{"compound": "pyridine adsorbed on chlorinated α-Al2O3(0001), with 5.1 terminal Cl and 5.1 bridging OH per nm²", "system": "molecular adsorption, coverage 0.73 nm⁻²", "method": "r²SCAN+rVV10", "remark": "at best metastable, as a reacted form is lower in r2SCAN+rVV10", "E_def(surface) [eV]": 1.46, "energy cost of distorting the adsorbate from its free geometry to its adsorbed geometry [eV]": 0.04, "interaction energy of the deformed adsorbate and surface [eV]": -2.65, "ΔEc,nl on adsorption (nonlocal dispersion term) [eV]": -0.44}
{"compound": "AsH3 on the clean bixbyite In2O3(111) surface", "system": "molecular adsorption, coverage 0.56 nm⁻²", "method": "r²SCAN+rVV10", "remark": "at best metastable, as a reacted form is lower in r2SCAN+rVV10", "E_def(surface) [eV]": 0.03, "energy cost of distorting the adsorbate from its free geometry to its adsorbed geometry [eV]": 0.03, "interaction energy of the deformed adsorbate and surface [eV]": -0.67, "ΔEc,nl on adsorption (nonlocal dispersion term) [eV]": -0.19, "change in zero-point vibrational energy on adsorption [eV]": 0.05, "highest normal-mode wavenumber of the adsorbate in the harmonic approximation [cm^-1]": 2275}